[r²SCANh] AlGaP2 (Pmc2_1, No. 26): volume = 20.4 Å³/atom